First-principles data

* KRhO2 in R-3m, #166, substitutional Pt on the Rh site, on 1 of 7 sublattice sites: r2SCAN net spin moment of the cell 0.999 μB, largest spin moment on one atom 0.567 μB
* In3Ga3Se8 in R-3m, neutral Ga vacancy (6-fold site), 28-atom cell: PBEsol density of states within about 0.4 eV of the Fermi level 0.116 states/eV per atom
* wurtzite AlN in P63mc, Au substituting for Al, 1 in 36: r2SCAN+rVV10 theoretical widest gap near the Fermi level 2.906 eV, theoretical gap between filled and empty levels 0.000 eV; vs experiment: undoped AlN (wurtzite, P63mc): band gap = 6.28 eV (300 K)
* alpha-caesium perrhenate in I4_1/amd, #141, (001) surface plane, thickness t = 7.3 Å: HSE06@PBE theoretical band gap 6.00 eV
* Be17Hf2 in R-3m, #166, substitutional Zr on the Hf site, on 1 of 4 sublattice sites: HLE17 density of states within about 0.4 eV of the Fermi level 0.164 states/eV per atom
* CaP4 in P2_1/c, #14: r2SCAN mean electron effective mass 0.82 m_e
* β′-molybdic oxide: r2SCAN (remark: doubtful: it includes the strain energy of another functional's geometry) formation energy -2.12 eV/atom; vs experiment: MoO3 (Pnma): formation enthalpy = -756 kJ/mol, or -1.96 eV/atom (298 K)
* Sn5Ge10Si in P3m1, neutral Li interstitial, 48-atom cell, from the pure elements: PBEsol (remark: doubtful) formation energy -0.20 eV